V<sub>2</sub>CoNiSi<sub>2</sub> (R3m), point defect Vac<sub>Ni</sub><sup>×</sup>, 24-atom cell, chemical potentials of the pure elements
functional: MACE-MPA-0 (machine-learned potential)
formation energy: 1.26 eV

MgZnSi<sub>2</sub>N<sub>4</sub> (Pc), point defect V<sub>N</sub><sup>×</sup> (site 4 of 4), 32-atom cell, chemical potentials of the pure elements
functional: SevenNet-l3i5 (machine-learned potential)
formation energy: 5.31 eV

seifertite (silicon(IV) oxide), point defect V<sub>Si</sub><sup>×</sup>, in the silicon-rich limit, using a cell of 24 atoms
functional: PBE
formation energy: 12.95 eV

InGa2Al3N6 (Cm), neutral In-on-Ga antisite (site 2 of 2), 36-atom cell, from the pure elements
functional: vdW-DF
remark: doubtful: it includes the strain energy of another functional's geometry
formation energy: 1.61 eV

aluminum monophosphide (Imm2), point defect V<sub>P</sub><sup>×</sup>, Al-rich chemical potentials, 32 atoms per supercell, biaxial ε<sub>∥</sub> = -1% in (110)
functional: PBEsol
formation energy: 2.95 eV

TiNbCuAl5 (P4/mmm), neutral Cu vacancy, 32-atom cell, from the pure elements
functional: PBEsol
formation energy: 1.30 eV

AlBNSb (R3m), point defect V<sub>Sb</sub><sup>×</sup>, 28-atom cell, chemical potentials of the pure elements
functional: PBE
remark: doubtful: it includes the strain energy of another functional's geometry
formation energy: 0.30 eV

In<sub>4</sub>YGaAl<sub>6</sub>N<sub>12</sub> (P1), point defect V<sub>N</sub><sup>×</sup> (site 2 of 12), 24-atom cell, chemical potentials of the pure elements
functional: PET-OMat-S (machine-learned potential)
formation energy: 2.94 eV

ordered WS<sub>0.5</sub>Se<sub>1.5</sub> (P3m1), point defect V<sub>S</sub><sup>×</sup>, 24-atom cell, chemical potentials of the pure elements
functional: PBE+D3(BJ)
formation energy: 3.79 eV

germanium (I4<sub>1</sub>/amd), point defect V<sub>Ge</sub><sup>×</sup>, 32-atom supercell at +1% equibiaxial strain parallel to (001), pure elements as reservoirs
functional: PBEsol
formation energy: 2.58 eV
experimental value: Ge (Fd-3m): vacancy formation energy 192.9 kJ/mol

Si<sub>2</sub>CGe (P3m1), point defect V<sub>Ge</sub><sup>×</sup> (site 2 of 3), 36-atom cell, chemical potentials of the pure elements
functional: PET-OMAD-S (machine-learned potential)
formation energy: -1.40 eV

Nb<sub>2</sub>V<sub>2</sub>CN<sub>3</sub> (Imm2), point defect Vac<sub>N</sub><sup>×</sup> (next to 3 Nb and 3 V), 32-atom cell, chemical potentials of the pure elements
functional: r2SCAN
formation energy: 3.43 eV